Computed values

[r²SCAN] Lu(SeO₃)F (space group P2₁/c): mean atoms-in-molecules (AIM) basin volume for Lu = 11.5 Å^3, mean atoms-in-molecules (AIM) basin volume for Se = 13.3 Å^3, mean atoms-in-molecules (AIM) basin volume for O = 13.5 Å^3, mean atoms-in-molecules (AIM) basin volume for F = 12.3 Å^3
[r²SCAN] ScTi₅Pd₆ (space group Immm): mean atoms-in-molecules (AIM) basin volume for Sc = 10.1 Å^3, mean atoms-in-molecules (AIM) basin volume for Ti = 11.1 Å^3, mean atoms-in-molecules (AIM) basin volume for Pd = 20.8 Å^3
[r²SCAN] Ca₂Ga₂Sn (space group Cmmm): mean atoms-in-molecules (AIM) basin volume for Ca = 14.5 Å^3, mean atoms-in-molecules (AIM) basin volume for Ga = 26.0 Å^3, mean atoms-in-molecules (AIM) basin volume for Sn = 38.1 Å^3
[r²SCAN] Zr₂Pd₄Au₃ (space group C2/m): mean atoms-in-molecules (AIM) basin volume for Zr = 12.7 Å^3, mean atoms-in-molecules (AIM) basin volume for Pd = 17.1 Å^3, mean atoms-in-molecules (AIM) basin volume for Au = 19.3 Å^3
[r²SCAN] La5Si2As (space group I4/mcm): mean atoms-in-molecules (AIM) basin volume for La = 26.9 Å^3, mean atoms-in-molecules (AIM) basin volume for Si = 28.7 Å^3, mean atoms-in-molecules (AIM) basin volume for As = 34.2 Å^3
[r2SCAN+rVV10] KTlCdCl4 (space group P21/m): mean atoms-in-molecules (AIM) basin volume for K = 21.3 Å^3, mean atoms-in-molecules (AIM) basin volume for Tl = 31.4 Å^3, mean atoms-in-molecules (AIM) basin volume for Cd = 19.0 Å^3, mean atoms-in-molecules (AIM) basin volume for Cl = 34.2 Å^3
[r²SCAN] KNaLi₂(SO₄)₂ (space group P2₁2₁2₁): mean atoms-in-molecules (AIM) basin volume for K = 19.6 Å^3, mean atoms-in-molecules (AIM) basin volume for Na = 9.0 Å^3, mean atoms-in-molecules (AIM) basin volume for Li = 3.1 Å^3, mean atoms-in-molecules (AIM) basin volume for S = 3.5 Å^3, mean atoms-in-molecules (AIM) basin volume for O = 17.0 Å^3
[r²SCAN] KEuW₂O₈ (space group C2/c): mean atoms-in-molecules (AIM) basin volume for K = 19.0 Å^3, mean atoms-in-molecules (AIM) basin volume for Eu = 14.6 Å^3, mean atoms-in-molecules (AIM) basin volume for W = 9.2 Å^3, mean atoms-in-molecules (AIM) basin volume for O = 13.8 Å^3
[r2SCAN+rVV10] BaSb2Se4 (space group Cc): mean atoms-in-molecules (AIM) basin volume for Ba = 27.4 Å^3, mean atoms-in-molecules (AIM) basin volume for Sb = 25.0 Å^3, mean atoms-in-molecules (AIM) basin volume for Se = 32.9 Å^3
[r2SCAN+rVV10] Ba2Al (space group I4/mmm): mean atoms-in-molecules (AIM) basin volume for Ba = 41.2 Å^3, mean atoms-in-molecules (AIM) basin volume for Al = 51.7 Å^3
[r2SCAN+rVV10] Mg2In2S5 (space group P-3m1): mean atoms-in-molecules (AIM) basin volume for Mg = 5.8 Å^3, mean atoms-in-molecules (AIM) basin volume for In = 18.4 Å^3, mean atoms-in-molecules (AIM) basin volume for S = 30.4 Å^3
[r²SCAN] Y₆RuGa₂ (space group P-62m): mean atoms-in-molecules (AIM) basin volume for Y = 19.1 Å^3, mean atoms-in-molecules (AIM) basin volume for Ru = 42.1 Å^3, mean atoms-in-molecules (AIM) basin volume for Ga = 37.3 Å^3
[r2SCAN+rVV10] K₂SrZnBi₂ (space group Pmc2₁): mean atoms-in-molecules (AIM) basin volume for K = 24.0 Å^3, mean atoms-in-molecules (AIM) basin volume for Sr = 21.5 Å^3, mean atoms-in-molecules (AIM) basin volume for Zn = 22.8 Å^3, mean atoms-in-molecules (AIM) basin volume for Bi = 54.0 Å^3
[r2SCAN+rVV10] CsK2MoS4 (space group Fmm2): mean atoms-in-molecules (AIM) basin volume for Cs = 36.8 Å^3, mean atoms-in-molecules (AIM) basin volume for K = 22.3 Å^3, mean atoms-in-molecules (AIM) basin volume for Mo = 15.5 Å^3, mean atoms-in-molecules (AIM) basin volume for S = 36.7 Å^3
[r²SCAN] Sc₂Rh₅AgB₂ (space group P4/mbm): mean atoms-in-molecules (AIM) basin volume for Sc = 10.1 Å^3, mean atoms-in-molecules (AIM) basin volume for Rh = 17.1 Å^3, mean atoms-in-molecules (AIM) basin volume for Ag = 15.8 Å^3, mean atoms-in-molecules (AIM) basin volume for B = 7.5 Å^3
[r²SCAN] VWCr₂ (space group P4/mmm): mean atoms-in-molecules (AIM) basin volume for V = 10.8 Å^3, mean atoms-in-molecules (AIM) basin volume for W = 17.8 Å^3, mean atoms-in-molecules (AIM) basin volume for Cr = 12.1 Å^3
[r²SCAN] La₃Co₂Ge₃ (space group Cmcm): mean atoms-in-molecules (AIM) basin volume for La = 24.1 Å^3, mean atoms-in-molecules (AIM) basin volume for Co = 16.6 Å^3, mean atoms-in-molecules (AIM) basin volume for Ge = 25.2 Å^3
[r²SCAN] ordered Sr₀.₅Ca₀.₅Ag₂ (space group Imm2): mean atoms-in-molecules (AIM) basin volume for Sr = 19.9 Å^3, mean atoms-in-molecules (AIM) basin volume for Ca = 15.7 Å^3, mean atoms-in-molecules (AIM) basin volume for Ag = 27.6 Å^3
[r²SCAN] LuAgSn (space group P6₃mc): mean atoms-in-molecules (AIM) basin volume for Lu = 16.4 Å^3, mean atoms-in-molecules (AIM) basin volume for Ag = 23.3 Å^3, mean atoms-in-molecules (AIM) basin volume for Sn = 28.6 Å^3
[r²SCAN] Co₁₀GeB₃ (space group Fm-3m): mean atoms-in-molecules (AIM) basin volume for Co = 10.3 Å^3, mean atoms-in-molecules (AIM) basin volume for Ge = 12.9 Å^3, mean atoms-in-molecules (AIM) basin volume for B = 7.4 Å^3
[r2SCAN+rVV10] C14H30N8O4Pt (space group P-1): mean atoms-in-molecules (AIM) basin volume for Pt = 21.1 Å^3, mean atoms-in-molecules (AIM) basin volume for C = 8.0 Å^3, mean atoms-in-molecules (AIM) basin volume for O = 15.5 Å^3, mean atoms-in-molecules (AIM) basin volume for N = 12.8 Å^3, mean atoms-in-molecules (AIM) basin volume for H = 5.1 Å^3
[r2SCAN+U] Fe₁₀O₉F₁₁ (space group Pm): mean atoms-in-molecules (AIM) basin volume for Fe = 7.9 Å^3, mean atoms-in-molecules (AIM) basin volume for O = 13.2 Å^3, mean atoms-in-molecules (AIM) basin volume for F = 12.3 Å^3
[r²SCAN] La₂NiCuC (space group P4/mmm): mean atoms-in-molecules (AIM) basin volume for La = 23.0 Å^3, mean atoms-in-molecules (AIM) basin volume for Ni = 17.6 Å^3, mean atoms-in-molecules (AIM) basin volume for Cu = 25.9 Å^3, mean atoms-in-molecules (AIM) basin volume for C = 13.2 Å^3
[r²SCAN] ordered Sr₁.₅Ca₀.₅Ag (space group C2/m): mean atoms-in-molecules (AIM) basin volume for Sr = 36.2 Å^3, mean atoms-in-molecules (AIM) basin volume for Ca = 30.1 Å^3, mean atoms-in-molecules (AIM) basin volume for Ag = 47.1 Å^3
[r2SCAN+rVV10] Sr₆PdN (space group C2/m): mean atoms-in-molecules (AIM) basin volume for Sr = 38.0 Å^3, mean atoms-in-molecules (AIM) basin volume for Pd = 53.6 Å^3, mean atoms-in-molecules (AIM) basin volume for N = 23.6 Å^3
[r²SCAN] Ca₂FeAgN (space group P4/mmm): mean atoms-in-molecules (AIM) basin volume for Ca = 13.7 Å^3, mean atoms-in-molecules (AIM) basin volume for Fe = 18.9 Å^3, mean atoms-in-molecules (AIM) basin volume for Ag = 32.8 Å^3, mean atoms-in-molecules (AIM) basin volume for N = 14.9 Å^3
[r2SCAN+rVV10] C11H12O7S (space group P21/m): mean atoms-in-molecules (AIM) basin volume for C = 8.9 Å^3, mean atoms-in-molecules (AIM) basin volume for H = 4.5 Å^3, mean atoms-in-molecules (AIM) basin volume for O = 17.8 Å^3, mean atoms-in-molecules (AIM) basin volume for S = 17.4 Å^3
[r²SCAN] Hf₃Pt₂Si₃ (space group Cmcm): mean atoms-in-molecules (AIM) basin volume for Hf = 14.2 Å^3, mean atoms-in-molecules (AIM) basin volume for Pt = 21.8 Å^3, mean atoms-in-molecules (AIM) basin volume for Si = 15.1 Å^3
[r²SCAN] Hf₂TiNi₂Pd₂As₄ (space group Pm): mean atoms-in-molecules (AIM) basin volume for Hf = 13.5 Å^3, mean atoms-in-molecules (AIM) basin volume for Ti = 10.5 Å^3, mean atoms-in-molecules (AIM) basin volume for Ni = 13.3 Å^3, mean atoms-in-molecules (AIM) basin volume for Pd = 17.5 Å^3, mean atoms-in-molecules (AIM) basin volume for As = 20.4 Å^3
[r²SCAN] Cs4Pa3Si4O17 (space group C2/m): mean atoms-in-molecules (AIM) basin volume for Cs = 36.4 Å^3, mean atoms-in-molecules (AIM) basin volume for Pa = 16.6 Å^3, mean atoms-in-molecules (AIM) basin volume for Si = 2.8 Å^3, mean atoms-in-molecules (AIM) basin volume for O = 17.5 Å^3
[r²SCAN] ScRh4In3 (space group I4/mmm): mean atoms-in-molecules (AIM) basin volume for Sc = 9.9 Å^3, mean atoms-in-molecules (AIM) basin volume for Rh = 18.9 Å^3, mean atoms-in-molecules (AIM) basin volume for In = 15.3 Å^3
[r²SCAN] Y₃Au₂Zn₃ (space group Cmcm): mean atoms-in-molecules (AIM) basin volume for Y = 16.9 Å^3, mean atoms-in-molecules (AIM) basin volume for Au = 28.6 Å^3, mean atoms-in-molecules (AIM) basin volume for Zn = 20.9 Å^3